Simulation summary

| Compound | Symmetry | Method | Share of the heat-carrying phonons' scattering that is by four-phonon collisions at 300 K by the Boltzmann equation in r2SCAN+U [%] |
|---|---|---|---|
| Nb3TiO6 | R-3 | r²SCAN+U | 2.7 |